Computed values

1. LaCs2F5 (Pnma): PBE0 magnetization M 0.00 μ_B/atom
2. SrLa2MnAl2O9 (P4/nmm): HSE magnetization M 0.00 μ_B/atom
3. BaZn2MoN4 (P3121): r²SCAN magnetization M 0.00 μ_B/atom
4. Mo4B (P-4m2): r²SCAN magnetization M 0.00 μ_B/atom
5. Mg3Sr2O5 (Cmcm): r²SCAN magnetization M 0.00 μ_B/atom
6. Fe6RhGaN2 (R-3m): r²SCAN (remark: the magnetic order is undecided) magnetization M 1.64 μ_B/atom
7. Os2AlNa3Si2O12 (I41/acd): r²SCAN magnetization M 0.00 μ_B/atom
8. AlGaNi2S5 (Cm): r²SCAN+rVV10 magnetization M 0.00 μ_B/atom
9. SrFeAsO (I-4m2): r²SCAN magnetization M 0.00 μ_B/atom
10. LiSi2N3 (Cmc21): PBE0 magnetization M 0.00 μ_B/atom
11. GaZnYO4 (P4/nbm): r²SCAN magnetization M 0.00 μ_B/atom
12. Sb4Te3 (R-3m): r²SCAN+rVV10 magnetization M 0.00 μ_B/atom